First-principles data

beta-Si3N4 [P63/m], Ge on Si's site next to P on Si's site, charge 0, spin 1/2, about C1 symmetry, nucleus: P with 4 N at 1.57 to 1.67 Å, part of the defect, 3.07 Å from the atom with the most spin
functional: DFT-HSE06
remark: this charge is never the stable one
net spin on the atom (in its Voronoi cell): 0.050 electrons
net s spin on the atom (in its PAW sphere): 0.007 electrons
net p spin on the atom (in its PAW sphere): 0.021 electrons
net d spin on the atom (in its PAW sphere): 0.018 electrons

amorphous indium gallium oxide with an atomic In:Ga ratio of 1:1, O atom (bonded to 2 In and 1 Ga; 3.52 Å from the defect) at interstitial H (charge -1; as a hydroxyl; nearest metals Ga at 2.6 Å, In at 2.7 Å, In at 2.9 Å, In at 2.9 Å and Ga at 2.9 Å)
functional: HSE06 on r2SCAN geometries
remark: such values missed their lab check; a learned potential made the glass; metals trap two of the electrons, and in HSE06 such forms are almost never as stable as charge +1
quadrupole coupling C_Q of ¹⁷O: 5.44 MHz

isolated slab with 4 metal-atom layers built from bulk ferroelectric Pca21 Hf<sub>0.5</sub>Zr<sub>0.5</sub>O<sub>2</sub> in the (001) orientation, polar axis along c, alternating Hf and Zr planes, 2 H<sub>2</sub>O adsorbed per 26 Å² surface cell on each side
functional: r2SCAN+rVV10
remark: not checked against measurements; it may have no barrier to the lower form; only metastable
mean cation Bader charge in cation layer 1 (counted from the polarization's positive face): 2.67 e
mean cation Bader charge in cation layer 2 (counted from the polarization's positive face): 2.67 e
mean cation Bader charge in cation layer 3 (counted from the polarization's positive face): 2.68 e
mean cation Bader charge in cation layer 4 (counted from the polarization's positive face): 2.70 e

(101) surface of α-cristobalite SiO<sub>2</sub> with 4.9 Q³ silanols/nm², band of the rock of CH3 bonded to C (mixed with the rock of CH2 bonded to C and N; the highest in wavenumber of 3 such; one mode per cell) at the reacting site after the step O-H* + SiMe3(NEt2) → O-SiMe2(NEt2)* + CH4, 1.6 nm² surface cell
functional: DFT-PBEsol
remark: such values missed their lab check in r2SCAN+rVV10; the product may have lower forms
harmonic wavenumber: 1168 cm-1

Cr(CO)<sub>4</sub>(OH<sub>2</sub>) → Cr(CO)<sub>4</sub> + H<sub>2</sub>O (gas phase)
functional: ωB97M-V//ωB97X-D3(BJ)
remark: not checked against measurements
bond dissociation energy at 0 K: 0.98 eV

Ga<sub>2</sub>O<sub>3</sub> (amorphous), Ga atom (bonded to 4 O; 3.74 Å from the defect) at interstitial H (charge -1; as H on metal; nearest metals Ga at 1.6 Å, Ga at 2.5 Å, Ga at 3.0 Å, Ga at 3.2 Å and Ga at 3.3 Å)
functional: HSE06 on r2SCAN geometries
remark: such values missed their lab check; a learned potential made the glass; usually not the lowest form at this charge; includes a lasting rearrangement of the glass
quadrupole coupling C_Q of ⁷¹Ga: -14.2 MHz

gaseous Ti(NCO)4, name: tetrakis(isocyanato)titanium
functional: r2SCAN-D4//ωB97X-D3(BJ)
remark: not checked against measurements; this method's vertical and adiabatic electronic energies are in an impossible order, so at least one is poor
vertical ionization energy: 10.13 eV
adiabatic ionization energy: 10.25 eV

Ru [P63/mmc], ordered alloy with Cu on 1 of 16 Ru sites, neutral Ru15Cu cell of symmetry P-6m2, in tension along [0001], other stresses relaxed
functional: DFT-PBEsol
true tensile stress (at 15% tensile strain): 35.8 GPa
true tensile stress (at 17.5% tensile strain): 35.1 GPa

reaction MoCp2Cl2* → Mo(cyclo[CCHCHCHCH])CpCl2* + H* on Mo(110) precovered with 9.1 CO per nm², supercell area of 1.75 nm²
functional: r2SCAN+rVV10//rev-vdW-DF2
remark: the same calculation in rev-vdW-DF2 missed its lab check on clean surfaces' barriers; it binds differently on the clean surface
energy of the transition state less that on the clean surface, both relative to the gas: 1.79 eV

F segregated to the Σ17 (530)[001] symmetrical tilt grain boundary in body-centered cubic W, substitutional solute on the W site, 3.42 atoms nm⁻²
functional: PBEsol + Landauer transport
remark: the same calculation in r2SCAN missed its lab check on pure metals' clean boundaries; the solute changed the boundary's structure; may not be converged
specific resistance added to the clean boundary's: -0.1 fΩ m²
specific resistance: 1.30 fΩ m²
mean electron reflection probability: 54.5 %
Landauer conductance per area: 0.4189 ×10¹⁵ S/m²

amorphous indium gallium oxide with an atomic In:Ga ratio of 1:2, Ga atom (bonded to 4 O; 3.36 Å from the defect) at interstitial H (charge -1; as a hydroxyl; nearest metals Ga at 2.4 Å, In at 2.8 Å, Ga at 2.9 Å, Ga at 3.1 Å and Ga at 3.4 Å)
functional: DFT-r2SCAN
remark: not checked against measurements; a learned potential made the glass; metals trap two of the electrons, and in HSE06 such forms are almost never as stable as charge +1; without the cell's charged background, about 0.2 eV higher per unit of positive charge; with the core hole its sign may differ
initial-state Ga 1s binding-energy shift (relative to its element's mean in the defect-free film): 0.29 eV
initial-state Ga 1s binding-energy shift (relative to the same atom without the defect): -0.03 eV

C-for-Si substitution at the CSL interface of tetragonal WSi<sub>2</sub>(110) and TiN(111) (N-terminated), solute occupying an Si site 2.0 Å from the interface plane, one per 0.71 nm², surface cells matched 4:9, rotated by 0.2°, TiN strained 1.2% and 0.4%
functional: DFT-r2SCAN
remark: not checked against measurements; an idealized interface, with no sites tried inside the TiN
segregation energy from a substitutional site in bulk WSi2 (negative if bound): -0.88 eV

AlHF<sub>2</sub>(ads) → AlHF(ads) + F(ads) on Al-terminated Ni<sub>2</sub>Al<sub>3</sub>(10-11)
functional: harmonic transition-state theory on r2SCAN+rVV10//rev-vdW-DF2
remark: the same calculation in rev-vdW-DF2 missed its lab check on barriers
log10 of the forward rate constant in s⁻¹ (200 °C): 6.6
log10 of the forward rate constant in s⁻¹ (300 °C): 7.8
log10 of the forward rate constant in s⁻¹ (400 °C): 8.6
log10 of the backward rate constant in s⁻¹ (300 °C, per site at unit coverages): 9.2
log10 of the reaction probability per collision from the gas (300 °C): 0.0

YAG (YAG), chromium replacing yttrium, chemical potentials referenced to the elemental phases
functional: DFT-HSE06
remark: a hybrid suits this metal reservoir poorly; not checked against measurements
formation energy with Fermi level in mid gap: 5.42 eV
most stable charge with Fermi level in mid gap: 0.00 e
formation energy with Fermi level at valence band top (charge +2): 3.73 eV
formation energy with Fermi level at valence band top (charge +1): 4.22 eV
formation energy with Fermi level at valence band top (charge 0): 5.42 eV
formation energy with Fermi level at valence band top (charge -1): 9.26 eV

bare (0001)-oriented titanium surface, C atom (in C5HF4O2; bonded to H and 2 C, and to 2 Ti of the surface) of reacted hexafluoroacetylacetone (enol) (split into C5HF4O2 (on Ti), 2 × F (on Ti) and H (on Ti)), at a coverage of 0.84/nm²
functional: r2SCAN on r2SCAN+rVV10 geometries
remark: other products may be lower
Bader charge of C (ground state): -0.27 e
Bader charge of C (with the core hole, counting its charge): -1.14 e
adsorbate's gain of Bader electrons with the core hole (which overstates the charge transfer): 0.57

one Si atom on free-standing graphene with a 21.8° tilt boundary of pentagons and heptagons
functional: transition-state theory on RPBE-D3(0) on r2SCAN+rVV10 geometries
remark: not checked against measurements; bonds of the sheet break open; a lower site may be missing; the atom probably desorbs more easily than it passes; rough, by a factor of ten or more; no tunnelling
log10 of the rate of crossing the barrier through the sheet in s⁻¹ (from where it lands, 25 °C): -45.0
log10 of the rate of crossing the barrier through the sheet in s⁻¹ (from where it lands, 400 °C): -13.2

single adsorbed silver atom on (100)-oriented copper strained 3% in biaxial tension
functional: transition-state theory on r2SCAN+rVV10
remark: not checked against measurements
rate per path of hopping in the easiest direction (25 °C): 16000 s⁻¹
rate per path of hopping in the easiest direction (100 °C): 700000 s⁻¹
rate per path of hopping in the easiest direction (250 °C): 5.3e+07 s⁻¹
rate per path of hopping in the easiest direction (400 °C): 5.8e+08 s⁻¹

intermediate of the gas-phase ligand exchange between ZrCl<sub>4</sub> and Al(N(CH<sub>3</sub>)<sub>2</sub>)3 giving Zr(N(CH<sub>3</sub>)<sub>2</sub>)Cl<sub>3</sub> and Al(N(CH<sub>3</sub>)<sub>2</sub>)2Cl, singlet, with both the reactant and the product bonds
functional: ωB97X-D3(BJ)
Al-Cl distance (bond that the reaction forms): 2.25 Å
Al-Cl Mayer bond order (bond that the reaction forms): 0.81

a shorted capacitor of wurtzite Al0.67Sc0.33N (0001) between Ti-ended TiN(111) electrodes, 8 cation planes thick, ordered alloy with zigzag chains of the rarer cation, rock-salt TiN strained to fit the film, abrupt single-domain model, polarized from bottom to top, with one N moved from the film's outermost layer into the electrode at the top interface, one per 55 Å², neutral cell, planes counted from the interface that the polarization points away from
functional: r2SCAN+rVV10
remark: not checked against measurements; the electrode is strained by up to 5.6%
mean cation Bader charge in cation plane 1: 2.15 e
mean cation Bader charge in cation plane 2: 2.23 e
mean cation Bader charge in cation plane 3: 2.23 e
mean cation Bader charge in cation plane 4: 2.23 e
mean cation Bader charge in cation plane 5: 2.23 e
mean cation Bader charge in cation plane 6: 2.23 e

monoclinic HfO2 [P21/c], N on O's site next to Nb on Hf's site, charge -1, spin 1/2, on the O site with 4 Hf at a mean 2.20 Å, about C1 symmetry, nucleus: O with 3 Hf at 2.14 to 2.21 Å and 1 Nb at 2.19 Å, 2.19 Å from the atom with the most spin
functional: DFT-HSE06
isotropic ¹⁷O hyperfine coupling a: 0.72 MHz
axial ¹⁷O hyperfine coupling b (A∥ = a + 2b): -4.33 MHz
quadrupole coupling eQVzz/h of ¹⁷O: -1.34 MHz
field-gradient asymmetry η: 0.46
net spin on the atom (in its Voronoi cell): 0.036 electrons
net p spin on the atom (in its PAW sphere): 0.009 electrons

amorphous phase of In-Ga-Zn-O with 2:3:1 cation stoichiometry, Ga atom (neighbours O at 1.85, 1.87, 2.15 and 2.16 Å; H at 1.58 Å; nearest metal In at 3.29 Å; 1.58 Å from the defect) at an O vacancy holding two H (charge +2; as one H on metal and a hydroxyl; the missing O was bonded to 2 In and 2 Ga; nearest metals Ga at 1.9 Å, Ga at 2.4 Å, In at 2.5 Å, In at 3.0 Å and In at 3.4 Å)
functional: HSE06 on r2SCAN geometries
remark: such values missed their lab check; a learned potential made the glass; the sign means little, as η is near 1
quadrupole coupling C_Q of ⁷¹Ga: 28.6 MHz
field-gradient asymmetry η: 0.98

Se-substitutional Ti in freestanding ML InSe
functional: DFT-HSE06
remark: the same atoms are lower as another defect; a lower bound, as the guest's own compounds aren't counted; not checked against measurements
formation energy when neutral (In-rich, with Ti from hcp Ti): 2.33 eV
formation energy when neutral (Se-rich, with Ti from hcp Ti): 3.62 eV

OH/H-terminated AlN(10-10) (one OH per surface Al, one H per surface N), reaction O-H* + ZnEt2 → O-ZnEt* + C2H6 (first ligand exchange), cell area 0.93 nm²
functional: r2SCAN+rVV10
remark: this method missed its lab check on barriers
activation barrier (from the adsorbed state): 0.73 eV
transition-state energy (relative to the separated reactants): -0.26 eV
reverse barrier (from the adsorbed products): 1.53 eV
overall barrier (largest rise from any state to a later one, desorption included): 0.73 eV

anatase TiO2 with 1 In for Ti and 1 Sb for Ti in 16 formula units, lowest arrangement found, stress-free, space group P1, the ideal anatase cell's axes a ≤ b
functional: DFT-PBEsol
remark: not checked against measurements; functionals disagree on whether it's polar; includes local shifts around the defects
mean polar displacement of Ti along a: 0.007 Å
mean polar displacement of Ti along b: 0.004 Å
mean polar displacement of Ti along c: 0.003 Å